Calculated properties

With r2SCAN+SOC, we obtain for MgHf (No. 129) an average DOS within approximately ±0.2 eV of the Fermi level of 0.421 states/eV per atom and an avg. Fermi velocity vF of 4.600 10⁵ m/s.

With DFT-LDA, we obtain for Pd4Mo (No. 87) (+3% isotropic strain within the (001) plane) an average DOS within approximately ±0.2 eV of the Fermi level of 0.767 states/eV per atom, a strain energy of 19.66 meV/atom and a mean in-plane normal stress in the tension-positive convention of 6.933 GPa.

Calculations on La2Ni2SiP (P-6m2) with r2SCAN meta-GGA yield an average DOS within approximately ±0.2 eV of the Fermi level of 0.573 states/eV per atom, a directionally averaged bare plasma frequency of 2.956 eV, an ab-plane unscreened plasma frequency of 3.591 eV, a ρ0λ averaged over transport directions of 26.57 10⁻¹⁶ Ω m² and a resistivity–mean free path product in the basal plane of 18.06 10⁻¹⁶ Ω m².

Calculations on AlCo2Ge (No. 123) with r2SCAN meta-GGA yield an average DOS within approximately ±0.2 eV of the Fermi level of 0.257 states/eV per atom, an avg. Fermi velocity vF of 6.997 10⁵ m/s, a spin polarisation of the electronic states near the Fermi level of 39.97 % and a largest single-site spin moment (m_max) of 0.785 μ_B.